Simulation summary

formula	system	functional	remark	infrared intensity gained (per cell, as that of one line of the same height) [km/mol]
bare monoclinic ZrO2(-111)	gain peak (mostly the umbrella of CH3 bonded to Si) in the infrared difference spectrum (after less before, reacting groups only, field normal to the surface, 20 cm-1 line width) of the step SiMe3(NMe2) → SiMe3* + NMe2*, 1.3 nm² cell	r2SCAN+rVV10	not checked against measurements; the product may have lower forms	13
clean Si(001)-2×1	gain peak (mostly the symmetric Si-H stretch of SiH2 bonded to two Ge) in the infrared difference spectrum (after less before, reacting groups only, field normal to the surface, 20 cm-1 line width) of the step SiH2(g) → SiH2* (at the two atoms of one dimer (bare Ge and bare Ge)), 2.4 nm² cell	r2SCAN+rVV10	not checked against measurements; the product may have lower forms	34
β-Si<sub>3</sub>N<sub>4</sub>(0001) functionalized with NH<sub>2</sub> at 6.0/nm² and NH at 6.0/nm²	gain peak (mostly the antisymmetric C-H stretch of CH3 bonded to C) in the infrared difference spectrum (after less before, reacting groups only, field normal to the surface, 20 cm-1 line width) of the step N-H* + Ru(EtCp)(dmpd) → N-Ru(EtCp)* + Hdmpd (dmpd = 2,4-dimethylpentadienyl), 1.5 nm² cell	r2SCAN+rVV10	not checked against measurements; the product may have lower forms	7.5
O-covered Mo(110) (2×1, 0.5 ML, threefold hollows)	gain peak (mostly the N-H stretch of NH bonded to two Mo and N) in the infrared difference spectrum (after less before, reacting groups only, field normal to the surface, 20 cm-1 line width) of the step N2H4 → NHNH2* + H* (N2H4 dissociates at a bond to H), 1.1 nm² cell	r2SCAN+rVV10	not checked against measurements; the product may have lower forms	2.4
clean InP(110)	gain peak (mostly the umbrella of CH3 bonded to N) in the infrared difference spectrum (after less before, reacting groups only, field normal to the surface, 20 cm-1 line width) of the step SiMe3(NMe2) → SiMe3* + NMe2*, 1.5 nm² cell	r2SCAN+rVV10	not checked against measurements; the product may have lower forms	6.7
amorphous SiO<sub>2</sub> with 4.1 OH/nm²	gain peak (mostly the symmetric C-H stretch of CH3 bonded to O) in the infrared difference spectrum (after less before, reacting groups only, field normal to the surface, 20 cm-1 line width) of the step O-H* + Si(nPr)(OMe)3 → O-Si(OMe)3* + C3H8, 1.5 nm² cell	r2SCAN+rVV10	not checked against measurements; one small patch, and a learned potential made the glass; the product may have lower forms	17
Co(0001) (clean)	gain peak (mostly the up-and-down vibration of H bonded to three Co) in the infrared difference spectrum (after less before, reacting groups only, field normal to the surface, 20 cm-1 line width) of the step aniline → NHPh* + H* (aniline dissociates at a bond to H), 0.8 nm² cell	r2SCAN+rVV10	not checked against measurements; the product may have lower forms	2.4
hydroxylated α-Al<sub>2</sub>O<sub>3</sub>(0001) (15.3 bridging OH/nm²)	gain peak (mostly the C-H stretch of CH bonded to two C) in the infrared difference spectrum (after less before, reacting groups only, field normal to the surface, 20 cm-1 line width) of the step O-H* + SiPh(OMe)3 → O-SiPh(OMe)2* + MeOH, 1.4 nm² cell	r2SCAN+rVV10	not checked against measurements; the product may have lower forms	3.5